Simulation summary

We ran r2SCAN+rVV10 on Na3Tl2NbSe6 [C2/m] and found that its formation energy is -0.87 eV/atom.
We ran r2SCAN on ScPTe [Pnma] and found that its Sc 3d projected DOS at the Fermi level (states/eV per Sc atom) is 0.044, its P 3p projected DOS at the Fermi level (states/eV per P atom) is 0.054, its Te 5s projected DOS at the Fermi level (states/eV per Te atom) is 0.004 and its Te 5p projected DOS at the Fermi level (states/eV per Te atom) is 0.034.
When Cs2KScSb2 [Ibam] is calculated with r2SCAN+rVV10 shifted to the HSE06 gap, the calculated absorption onset relative to the band gap is 0.02 eV, the direct optical absorption onset E_onset at 10 μm⁻¹ is 2.28 eV, the 589 nm absorption coefficient due to k-conserving transitions is 7.2 per μm and the maximum theoretical PV efficiency for a 0.5-micrometer-thick absorber (direct absorption only) is 26.3 %.
We ran r2SCAN on Sr2TiRh4As3 [P-4m2] and found that its volume per atom is 18.6 Å3/atom.
When La3Pd2PtSn3 [P-62m] is calculated with r2SCAN, the unscreened intraband plasma energy is 1.92 eV, the minimum unscreened ħω_p over polarizations is 1.42 eV, the first (lowest) plasmon energy is 13.03 eV, the absorptance averaged over the solar spectrum in the opaque limit is 47 %, the visible transmittance T_vis at a film thickness of 10 nm is 22 % and the bandwidth of hyperbolic dispersion is 0.01 eV.
When La4SbPSe2 [P2/m] is calculated with r2SCAN+rVV10, the average QTAIM charge of La is 1.60 e, the average QTAIM charge of Sb is -1.66 e, the average QTAIM charge of P is -1.86 e and the average QTAIM charge of Se is -1.45 e.
When NbV2S6 [C2/m] is calculated with r2SCAN+rVV10 (remark: metallic, and in good metals electrons carry most of the heat), the bulk/shear modulus ratio is 1.58, the longitudinal sound velocity vL is 4.16 km/s, the transverse acoustic velocity is 2.44 km/s, the mean sound speed is 2.70 km/s, the Debye temperature is 301 K and the κL,min is 0.71 W m⁻¹ K⁻¹.
When Sc4RuIr3 [I4/mmm] is calculated with r2SCAN, the avg. Im ε_inter for λ from 800 to 2500 nm is 37.
We ran r2SCAN+rVV10 on CoNb3Te8 [P-6m2] and found that its magnetization is 0.032 T and its spin polarization of the density of states at the Fermi level is -9 %.
When CrCl2 [P21/c] is calculated with r2SCAN+U, the average QTAIM atomic volume of Cr is 12.2 Å3 and the average QTAIM atomic volume of Cl is 29.0 Å3.
When Ta6IrSb [Pm-3] is calculated with r2SCAN, the CIELAB lightness L* is 83, the CIE a* is 1, the CIELAB b* is 6 and the chroma (C*ab) is 6.
When Fe2(OH)3Cl [C2/m] is calculated with r2SCAN+U shifted to the HSE06 gap, the direct optical absorption onset E_onset at 1 μm⁻¹ is 3.55 eV, the calculated absorption onset relative to the band gap is 0.47 eV, the direct optical absorption onset E_onset at 10 μm⁻¹ is 6.14 eV, the 589 nm absorption coefficient due to k-conserving transitions is 0.00 per μm and the maximum theoretical PV efficiency for a 0.5-micrometer-thick absorber (direct absorption only) is 0.6 %.
We ran r2SCAN on GdMgIn [P-62m] and found that its DOS at EF is 0.15 per eV per atom.
When Ba5In2Bi6 [Pbam] is calculated with r2SCAN+rVV10, the In-site Vzz is 8.34 ×10²¹ V/m², the ηQ(In) is 0.18, the magnitude of CQ(In) is 156 MHz and the In NQR frequency ν_NQR (highest line) is 25.9 MHz.
When ZnTiSb2O6 [Pm] is calculated with r2SCAN, the average QTAIM charge of Zn is 1.38 e, the average QTAIM charge of Ti is 2.29 e, the average QTAIM charge of Sb is 1.96 e and the average QTAIM charge of O is -1.26 e.
When the Mössbauer signal from 99Ru nuclei in La5Ru2Ag [I4/mcm] is calculated with r2SCAN, the δ(Ru) relative to metallic Ru is 0.20 mm/s, the signed quadrupole coupling constant (QCC) of Ru is -0.25 mm/s, the Ru-site Vzz is -3.28 ×10²¹ V/m² and the ηQ(Ru) is 0.40.